First-principles data

low quartz (SiO2), under biaxial strain of +1.6% in the (0001) plane / non-SCC DFTB (tight binding) / energy relative to the unstrained cell: 1.398 meV/atom / mean in-plane stress, positive in tension: 1.118 GPa
fluorite-type PtAl2 in Fm-3m, +1% biaxial strain in the (001) plane / PET-OMAD-S (machine-learned potential) / energy relative to the unstrained cell: 1.771 meV/atom / mean in-plane stress, positive in tension: 1.651 GPa